Computed values

A C atom (in C8H13Pt; bonded to 3 H and C) of reacted Pt(MeCp)Me3 (split into C8H13Pt (on Si) and CH3 (on Si)) on clean NiSi(010) (Pnma setting, b the shortest axis) (coverage 0.89 per nm²) was studied in PBEsol ΔSCF on r2SCAN+rVV10 geometries (remark: not checked against measurements; the thin slab distorts; the surface is metastable, as it has a lower form; other products may be lower; the hole is probably overscreened in this small cell; a charge-transfer final state, so the main line may lie higher), where its core-level C 1s binding-energy shift (relative to C bonded to 3 H and C in gaseous Pt(MeCp)Me3, after adding the adsorbate-free surface's work function) equals -0.29 eV.
Within DFT (PBEsol), vacancy-mediated vanadium diffusion on the copper sublattice in fcc Cu (path: the lowest for long-range travel) (remark: this method missed its lab check) is found to have a lowest principal value of the saddle's elastic dipole less the ground state's orientation average (positive if it expands the crystal) of -1.2 eV, a middle principal value of the saddle's elastic dipole less the ground state's orientation average (positive if it expands the crystal) of 0.1 eV and a highest principal value of the saddle's elastic dipole less the ground state's orientation average (positive if it expands the crystal) of 6.0 eV.
anatase-phase TiO2 in which zirconium replaces 3 of the titanium atoms in 8 formula units (one quasi-random cell, stress-free, space group P2, the ideal anatase cell's axes a ≤ b, single domain at 0 K and fixed strain) was studied in r2SCAN+rVV10 with PBEsol's Born charges and ε∞ (remark: this method missed its lab check; seems to include a switch that may be irreversible; the cell is polar, so this may be a frozen ferroelectric's response), where its permittivity between fields of ±1 MV/cm (along b) equals 77.7, its polarization induced by 1 MV/cm (along b, in the stiffer sense) equals 4.74 μC/cm², its energy density stored at 1 MV/cm (along b, in the stiffer sense) equals 1.96 J/cm³, its polarization induced by 1 MV/cm (along b, in the softer sense) equals 8.84 μC/cm² and its energy density stored at 1 MV/cm (along b, in the softer sense) equals 2.73 J/cm³.
Within DD-r2SCAN, a molybdenum-on-zirconium substitution (Mo_Zr) in monoclinic ZrO2 (net spin 0 μB at charge +2 and 1 μB at charge +1) (remark: the host also self-traps holes; such values missed their lab check) is found to have a vertical emission energy if radiative (hole capture at charge +1) of 1.43 eV and a vertical photoionization energy (hole release from charge +2) of 3.36 eV.
The hydrogen-boron pair (H_i–B_Si) in quartz (SiO2) in P3_221 (net spin 1 μB at charge +1 and 0 μB at charge 0) was studied in HSE06 hybrid DFT (remark: from an extrapolated curve; such values missed their lab check), where its relaxation energy (charge +1, from the geometry of charge 0) equals 1.22 eV.
gaseous TeMe(NHMe) (name: methyl(methylamido)tellurium) was studied in binary-encounter-Bethe (BEB) theory on Hartree-Fock orbitals with an ωB97M-V threshold (remark: not checked against measurements), where its total electron-impact ionization cross section at 50 eV equals 12.9 Å², its total electron-impact ionization cross section at 70 eV equals 13.3 Å², its total electron-impact ionization cross section at 100 eV equals 12.6 Å², its total electron-impact ionization cross section at 200 eV equals 9.63 Å², its total electron-impact ionization cross section at 500 eV equals 5.50 Å² and its total electron-impact ionization cross section at 1000 eV equals 3.30 Å².
gaseous CoCp(CO)(PH3) (name: carbonyl(cyclopentadienyl)(phosphine)cobalt) was studied in ωB97M-V without VV10//ωB97X-D3(BJ) (remark: not checked against measurements), where its mean static electronic polarizability equals 18.0 Å³.
the bond-breaking step that turns adsorbed CH3C(N)NH into adsorbed CH3C(N)N plus hydrogen adatom on Al/Co-terminated CoAl(110) was studied in rev-vdW-DF2 (remark: this method missed its lab check), where its activation barrier from the adsorbed reactant equals 0.93 eV.
An O atom (bonded to 2 Ga and 1 Zn; 3.11 Å from the defect) at interstitial H (charge +1; as a hydroxyl; nearest metals Ga at 2.4 Å, Zn at 2.5 Å, Zn at 2.7 Å, Zn at 2.7 Å and Zn at 3.2 Å) in amorphous InGaZnO4 with a low mass density of 4.75 g cm⁻³ was studied in r2SCAN meta-GGA (remark: not checked against measurements; a learned potential made the glass; without the cell's charged background, about 0.2 eV higher per unit of positive charge; with the core hole its sign may differ), where its initial-state O 1s binding-energy shift (relative to its element's mean in the defect-free film) equals 0.70 eV and its initial-state O 1s binding-energy shift (relative to the same atom without the defect) equals 0.61 eV.
the B + V system (two neutral atoms in free space) (lowest electronic state found, relative to the separate atoms) was studied in scalar-relativistic LDA (remark: not checked against measurements), where its interaction energy (0.35 Å apart) equals 728.3 eV, its interaction energy (0.4 Å apart) equals 520.4 eV, its interaction energy (0.45 Å apart) equals 384.4 eV, its interaction energy (0.5 Å apart) equals 289.8 eV, its interaction energy (0.6 Å apart) equals 165.7 eV and its interaction energy (0.7 Å apart) equals 92.34 eV.
3-hexyne adsorbed on a-Ta2O5 with a surface OH coverage of 4.7 per nm² (1.27 nm² cell) was studied in r2SCAN+rVV10 (remark: one patch of a glass that a learned potential made; the slab has a lower form), where its change in the cell's dipole moment on adsorption (positive if its positive end points outward) equals -0.02 e Å, its zero-point correction to the adsorption energy equals 0.04 eV and its harmonic entropy of adsorption (250 °C, 1 bar) equals -171 J/(mol K).
Within r2SCAN+rVV10//rev-vdW-DF2, SiHCl3* → SiHCl2* + Cl* on Ru/Si-terminated RuSi(110) with the CsCl structure (remark: the same calculation in rev-vdW-DF2 missed its lab check; it probably has a faster way to split; DFT didn't follow the whole path) is found to have an activation barrier from the adsorbed reactant of 0.69 eV and an energy of the transition state relative to the gas-phase reactant of 0.17 eV.